First-principles data

Crystal  Symmetry  System  Functional  Remark  Result
Zr2Ru  I4/mmm  -  DFT-HSE06  doubtful: it includes the strain energy of another functional's geometry  formation energy from the elements -0.53 eV atom⁻¹
Y3CuIn2Al3  P-62m  -  BLYP  -  theoretical band-gap energy 0.00 eV
TlAgCd2F4Cl2  I4mm  at 1 GPa  DFT-PBEsol  -  V/N 19.7 Å^3/atom
Ti<sub>4</sub>S<sub>5</sub>Te<sub>3</sub>  P3m1  -  r2SCAN+D3(BJ)  -  lowest Γ-point phonon frequency excluding acoustic modes (imaginary reported as negative) 16.21 cm^-1
LiTlHfF<sub>6</sub>  P312  -  DFT-PBEsol  -  harmonic mean of the directional hole effective masses 1.300 mₑ; isotropic shear modulus μ (Hill approximation) 10.88 GPa; VRH Young's modulus 28.79 GPa; second-order elastic constant C<sub>11</sub> 47.58 GPa; second-order elastic constant C<sub>12</sub> 22.75 GPa
InScO2  R-3m  -  MACE-MPA-0 (machine-learned potential)  -  B<sub>0</sub> 93 GPa
Ta<sub>2</sub>MoLi  P4/mmm  -  DFT-HSE06  -  formation energy from the elements 0.23 eV atom⁻¹
Zn<sub>2</sub>GeTe<sub>4</sub>  I-4  -  DFT-HSE06  -  theoretical band-gap energy 1.14 eV
Sr<sub>3</sub>InO  Pm-3m  +1% biaxial strain parallel to (001)  BEEF-vdW  -  density of states within about 0.2 eV of the Fermi energy 0.891 states/eV per atom; E(ε) − E(0) 0.357 meV/atom; average in-plane stress (tensile positive) 0.276 GPa
SnGe<sub>5</sub>  Imm2  +4.5% biaxial strain parallel to (010)  DFT (LDA)  -  V/N 25.3 Å^3/atom
Mn<sub>2</sub>FeC<sub>6</sub>As<sub>6</sub>  P-31m  -  mBEEF  -  largest local spin magnetic moment μ<sub>spin</sub> 4.231 μB
TaIrRhZn  I-4m2  +0.75% uniaxial strain along [001]  DFT-r2SCAN  -  V/N 14.7 Å^3/atom
Zn<sub>5</sub>Se<sub>4</sub>Te  I-4m2  +2% (100) biaxial strain, out-of-plane dimension fixed  DFT-r2SCAN  without LO-TO splitting  ω<sub>max</sub>(Γ) 225 cm^-1
WAl<sub>5</sub>  R32  -  SOGGA  without LO-TO splitting  ω<sub>max</sub>(Γ) 413 cm^-1
AgBSe<sub>2</sub>  Cc  under an applied pressure of 2 GPa  DFT-PBEsol  -  theoretical minimum direct energy gap 0.856 eV
HfNb<sub>2</sub>  Cmmm  -  DFT-HSE06  without LO-TO splitting  ω<sub>max</sub>(Γ) 217 cm^-1